First-principles data

We ran r2SCAN+rVV10//rev-vdW-DF2 on the reaction Rh(hfac)(CO)2* → Rh(hfac)(CO)* + CO* on Rh(111) precovered with 2.5 CH3 per nm² (1.57 nm² cell, hfac: hexafluoroacetylacetonate) (remark: the same calculation in rev-vdW-DF2 missed its lab check on clean surfaces' barriers; the search may have missed a lower arrangement of the layer; the slab's lower magnetic state isn't used) and found that its energy barrier for the surface reaction from the adsorbed initial state is 0.65 eV, its energy of the activated complex relative to the reactant in the gas phase is -3.61 eV and its change in transition-state energy from the clean surface, with both energies relative to the gas is 0.21 eV. When Mo(acac)3* -> Mo(acac)2* + acac* on Mo(110), C₂H₅ precoverage 3.4 per nm² (1.75 nm² cell, acac: acetylacetonate) is calculated with rev-vdW-DF2 (remark: this method missed its lab check on clean surfaces' barriers), the energy barrier for the surface reaction from the adsorbed initial state is 0.24 eV and the energy of the activated complex relative to the reactant in the gas phase is -3.62 eV. We ran optB88-vdW//rev-vdW-DF2 on CH₃CH₂I* → CH₃CHI* + H* on Ru(0001) precovered with 2.9 tmm nm⁻² (1.02 nm² cell, tmm: trimethylenemethane) (remark: the same calculation in rev-vdW-DF2 missed its lab check on clean surfaces' barriers; further bonds break past the saddle) and found that its energy barrier for the surface reaction from the adsorbed initial state is 1.70 eV, its reverse reaction barrier with respect to separately adsorbed products is 1.06 eV and its energy of the activated complex relative to the reactant in the gas phase is 1.23 eV. When the reaction O2* → 2 O* on Ir(111) precovered with 7.8 Cl per nm² (1.03 nm² cell) is calculated with RPBE//rev-vdW-DF2 (remark: the layer rearranges into a higher form than its reference, and a lower one may exist; the search may have missed a lower arrangement of the layer), the energy barrier for the surface reaction from the adsorbed initial state is 0.18 eV, the reverse reaction barrier with respect to separately adsorbed products is 1.08 eV and the change in transition-state energy from the clean surface, with both energies relative to the gas is 0.96 eV. We ran RPBE//rev-vdW-DF2 on CH₂CCC* → CH₂C* + C2* on Co/Si-terminated CoSi₂(110) (remark: the barrier may be too low, as DFT didn't follow the whole path) and found that its energy barrier for the surface reaction from the adsorbed initial state is 1.64 eV.